DFT results

Calculations on Ni$_{2}$P/diamond (111) with DFT-r2SCAN yield an interface energy of 2.55 J/m2.